r2SCAN+SOC gives SrPd2In in R-3m (remark: doubtful) an average v_F of 6.885 10⁵ m/s.